Task: estimate the r2SCAN+rVV10 result for La2NiSnS6 (P21/m).
Answer: formation energy -1.48 eV per atom

Task: estimate the r2SCAN+rVV10 result for Sc3ZrO5N (I212121).
Answer: density 4.38 g/cm³, energy above competing phases 21 meV/atom and cohesive energy 7.30 eV/atom

Q: What does r2SCAN+rVV10 give for Sc3Se3S (C2/c)?
A: The net magnetic moment is 0.00 μB per atom.

Task: estimate the HSE06, with r2SCAN's spin-orbit correction result for MgGaAlSnAs4 (I-4).
Answer: calculated band gap in the cell 1.26 eV

Q: What does r2SCAN+U give for CuMgNi2O4 (I4/mcm)?
A: The bulk modulus is 189 GPa.

Task: estimate the r2SCAN+rVV10 result for Pb2TiO4 (P4/nmm).
Answer: largest atomic moment 0.12 μB, magnetisation 0.02 T, size of the spin polarisation at Fermi level 29 % and lead of parallel spins over the best other order 10 meV per magnetic atom

Q: What does HSE06 give for Sc3WO6 (P-1)?
A: The net magnetic moment is 0.00 μB per atom.

Q: What does a learned potential, on a structure that the potential relaxed and DFT didn't give for CaAl2F8 (P21)?
A: The volume by a learned potential, on a structure that it relaxed and DFT didn't is 11.86 Å³ per atom, the formation energy by a learned potential, on a structure that it relaxed and DFT didn't is -3.975 eV per atom and the energy above rivals by a learned potential, on a structure that it relaxed and DFT didn't is 43 meV per atom.

Q: What does r2SCAN+U give for V7WO16 (Cm)?
A: The formation energy is -2.45 eV per atom.

Q: What does PBEsol give for MnFeH2 (P4/mmm)?
A: The shear modulus is 196 GPa and the Young's modulus is 464 GPa.

Q: What does PBEsol give for Sc2V5Fe4Ni2Sb7 (I-4m2)?
A: The formation energy is -0.39 eV per atom.

Task: estimate the r²SCAN result for KMnC4Sb (Immm).
Answer: formation energy -0.23 eV per atom

Task: estimate the r²SCAN result for Ni3Ga2As (Pnma).
Answer: energy above competing phases 40 meV/atom and states at Fermi level 0.31 per eV per atom

Q: What does r²SCAN give for the (111) facet of Ba4Bi2O9 (P21/c) (remark: may be polar)?
A: The surface energy is 0.74 J/m².

Task: estimate the r²SCAN result for L12 Ni3Pd.
Answer: density 9.99 g/cm³, energy above competing phases 44 meV/atom, cohesive energy 4.48 eV/atom and states at Fermi level 1.24 per eV per atom

Task: estimate the r²SCAN result for TaNb3Be4B4 (P42cm).
Answer: volume 10.0 Å³ per atom

Task: estimate the r2SCAN+U result for Cu3PdO4 (Pmmm).
Answer: shear modulus 26 GPa and Young's modulus 75 GPa

Task: estimate the r2SCAN+rVV10 result for ZnGa(CN2)N (Pmc21).
Answer: formation energy -0.31 eV per atom

Q: What does r2SCAN+U give for Ga3TiO6 (Cm)?
A: The volume is 10.6 Å³ per atom.

Q: What does r²SCAN give for Mn2AlGe2 (Cmmm)?
A: The density is 5.55 g/cm³, the energy above competing phases is 67 meV/atom, the cohesive energy is 3.69 eV/atom and the states at Fermi level is 0.28 per eV per atom.

Task: estimate the r2SCAN+U result for Cu3O2(O2) (P-1).
Answer: net magnetic moment 0.00 μB per atom

Task: estimate the r²SCAN result for Nb5B3 (I4/mcm).
Answer: calculated band gap 0.00 eV

Q: What does r2SCAN+rVV10 give for AuGeSe3 (P21/c)?
A: The volume is 24.8 Å³ per atom.

Task: estimate the r2SCAN+rVV10 result for BiAuHfTe4 (P2/m).
Answer: density 8.03 g/cm³, energy above competing phases 148 meV/atom and cohesive energy 3.67 eV/atom

Q: What does r²SCAN give for CrZn (Fd-3m)?
A: The volume is 14.3 Å³ per atom.

Task: estimate the r²SCAN result for La3Zr5Ta2 (Pm).
Answer: volume 26.9 Å³ per atom

Q: What does r²SCAN give for Cu3Sn2 (P-6m2)?
A: The net magnetic moment is 0.00 μB per atom.

Task: estimate the PBEsol result for Cr2FeP3 (Pnma).
Answer: shear modulus 144 GPa and Young's modulus 352 GPa

Q: What does r²SCAN give for K3OsNb2O6(BO3)2 (Amm2)?
A: The formation energy is -2.41 eV per atom.

Task: estimate the r2SCAN+rVV10 result for Y2VTe5 (Pbcm).
Answer: volume 28.9 Å³ per atom

Q: What does r²SCAN give for HfZr2C (Fddd)?
A: The net magnetic moment is 0.00 μB per atom.

Task: estimate the r²SCAN result for AlMo3N5 (C2/m) (remark: the magnetic order is undecided).
Answer: net magnetic moment 0.00 μB per atom